Task: estimate the r²SCAN result for the (100) surface plane of Au2PdTi in Pmmn, no. 59 (d_slab = 7.0 Å).
Answer: surface energy per unit area 1.39 J/m²

Task: estimate the LDA result for the (100) surface of Cd3Zn2S5 in C2 (4.5 Å film) (remark: doubtful: it includes the strain energy of another functional's geometry).
Answer: surface energy per unit area 0.82 J/m²

Q: What does HSE give for the (001) surface of SrSnF6 in Fm-3m (17.5 Å film)?
A: The surface energy per unit area is 0.28 J/m².

Q: What does r2SCAN+SOC give for the (110) surface plane of Mg4Ca5Sr in P4/mmm, no. 123 (d_slab = 11.1 Å) (remark: doubtful: it includes the strain energy of another functional's geometry)?
A: The surface energy per unit area is 0.56 J/m².

Task: estimate the SevenNet-l3i5 (machine-learned potential) result for the (110) surface plane of AuMgSb in F-43m, no. 216 (d_slab = 11.4 Å).
Answer: surface energy per unit area 0.40 J/m²

Q: What does vdW-DF-C09 give for the (010) surface plane of ScY2LaO6 in Cm, no. 8 (d_slab = 5.6 Å) (remark: doubtful: it includes the strain energy of another functional's geometry)?
A: The surface energy per unit area is 1.48 J/m².

Task: estimate the r2SCAN+rVV10 result for the (010) surface plane of NiSiSe in Pca21, no. 29 (d_slab = 11.4 Å).
Answer: surface energy per unit area 0.85 J/m²

Q: What does r2SCAN+SOC give for the (10-10) surface plane of IrZrP in P-62m, no. 189 (d_slab = 11.0 Å) (remark: doubtful: it includes the strain energy of another functional's geometry)?
A: The surface energy per unit area is 2.07 J/m².